{"compound": "gas-phase dissociative ionization e⁻ + SeMe(SH) → SeMe + SH⁺ + 2 e⁻", "method": "B2GP-PLYP-D3(BJ)//ωB97X-D3(BJ)", "remark": "not checked against measurements", "thermochemical threshold at 0 K [eV]": 12.62}
{"compound": "dissociative electron capture by gaseous SiF₃(OCH₂CF₃) to give SiF₂(OCH₂CF₃)⁻ and atomic fluorine", "method": "B2GP-PLYP-D3(BJ)//ωB97X-D3(BJ)", "remark": "not checked against measurements", "thermochemical threshold at 0 K [eV]": 4.50}